DFT results

Task: estimate the AM05 result for Be2Zn2STe3 (Cm) (+1% biaxial strain in the (001) plane).
Answer: ΔE vs. the undeformed cell 1.369 meV atom⁻¹ and mean in-plane stress (negative in compression) 0.951 GPa

Task: estimate the PET-MAD-S 1.6+D3(BJ) (machine-learned potential) result for CdZnSSe (Cm) (biaxially strained by -3% in the (010) plane).
Answer: ΔE vs. the undeformed cell 13.11 meV atom⁻¹ and mean in-plane stress (negative in compression) -2.834 GPa

Task: estimate the DFT (PBE) result for Cd3ZnSSe3 (Pm) (biaxially strained by +1.6% in the (001) plane).
Answer: ΔE vs. the undeformed cell 2.905 meV atom⁻¹ and mean in-plane stress (negative in compression) 1.193 GPa

Q: What does EAM (force field) give for Fe2PtPd3Ni2 (Amm2) (uniaxial ε_[010] = +3.6%, ε⊥ = 0)?
A: The ΔE vs. the undeformed cell is 10.54 meV atom⁻¹ and the longitudinal stress in uniaxial tension (+) or compression (−) is 7.041 GPa.

Q: What does MACE-MPA-0 (machine-learned potential) give for pyrochlore AgTaO3 (biaxially strained by -2.4% in the (110) plane)?
A: The ΔE vs. the undeformed cell is 12.38 meV atom⁻¹ and the mean in-plane stress (negative in compression) is -5.647 GPa.

Task: estimate the PET-OMAD-S (machine-learned potential) result for a two-dimensional crystal of MoSSe (uniaxial strain εxx = +1.2%, x ∥ shortest lattice vector).
Answer: ΔE vs. the undeformed cell 1.440 meV atom⁻¹ and 2D uniaxial stress σ (positive in tension) 1.313 N/m

Q: What does DFT (PBEsol) give for Sn5Se2Te3 (R-3m) (+1.2% [0001] uniaxial strain)?
A: The ΔE vs. the undeformed cell is 0.526 meV atom⁻¹ and the longitudinal stress in uniaxial tension (+) or compression (−) is 0.453 GPa.

Task: estimate the DFT (PBEsol) result for rhombohedral Sb (-1.2% [0001] uniaxial strain).
Answer: ΔE vs. the undeformed cell 0.705 meV atom⁻¹ and longitudinal stress in uniaxial tension (+) or compression (−) -0.545 GPa

Task: estimate the PET-OMat-S (machine-learned potential) result for a two-dimensional crystal of HfSnS2Te2 (+1.5% in-plane uniaxial strain perpendicular to the shortest lattice vector).
Answer: ΔE vs. the undeformed cell 0.079 meV atom⁻¹ and 2D uniaxial stress σ (positive in tension) -0.095 N/m

Task: estimate the MACE-MPA-0 (machine-learned potential) result for Fe5Co3 (C2/m) (biaxially strained by -2.4% in the (001) plane).
Answer: ΔE vs. the undeformed cell 15.42 meV atom⁻¹ and mean in-plane stress (negative in compression) -8.955 GPa

Q: What does DFT (PBEsol) give for NaLiAs2Se4 (Cm) (-1% uniaxial strain along [010])?
A: The ΔE vs. the undeformed cell is 0.762 meV atom⁻¹ and the longitudinal stress in uniaxial tension (+) or compression (−) is -1.019 GPa.

Task: estimate the non-SCC DFTB (tight binding) result for alpha-cristobalite SiO2 (+1% [110] uniaxial strain).
Answer: ΔE vs. the undeformed cell 0.264 meV atom⁻¹ and longitudinal stress in uniaxial tension (+) or compression (−) 0.625 GPa